Crystal  Space group  Functional  Ordinary refractive index at 589 nm  Refractive index along the c axis at 589 nm
rhombohedral Ba7EuIr2O12  R32, No. 155  r2SCAN shifted to the HSE06 gap  2.01  0.54